Simulation summary

## vacancy on the Si site near the interface of the HfO₂/SiO₂ layers on Si(001), in Si, d = 1.7 Å from interface 1 (top Si(001) face/SiO₂), site CN = 4 (Si)
TASK results
remark: one site in one model; shallow levels aren't counted; a nearby site is lower; a lower state of another sort isn't counted; the defect moves or rebonds away from this site; includes a wider rearrangement of the stack
energetically favored charge state with EF at the VBM of silicon: 1 e
stable defect charge at the n-type limit of the Si gap (EF = E_CBM): -1 e

## interstitial H near the interface of SiO2 on Si(001) (model 2), 0.1 Å into the Si from interface 1, bonded to 2 Si at charge +1, bonded to 1 Si at charge -1
HISS results
remark: one site in one model; shallow levels aren't counted; includes a wider rearrangement of the stack; its rebonding leaves an atom further out short of a bond; its depth differs with its charge
energetically favored charge state with EF at the VBM of silicon: 1 e
stable defect charge at the n-type limit of the Si gap (EF = E_CBM): -1 e